model 2 of the a-SiO<sub>2</sub>/a-InGaZnO<sub>4</sub> interface with a nearby O vacancy and added F (1.2 Å into the a-InGaZnO<sub>4</sub> from interface 1) was studied in r2SCAN meta-GGA (remark: one site in one model; shallow levels aren't counted), where its stable charge state across the a-InGaZnO<sub>4</sub> band gap equals 1 e.
V_O–2H complex near the interface of a-Al<sub>2</sub>O<sub>3</sub> on a-InGaZnO<sub>4</sub> (1.4 Å into the a-Al<sub>2</sub>O<sub>3</sub> from interface 2) was studied in r2SCAN meta-GGA (remark: one site in one model; shallow levels aren't counted; the passivant doesn't stay bonded at the defect; includes a wider rearrangement of the stack), where its stable charge state across the a-InGaZnO<sub>4</sub> band gap equals 4 e.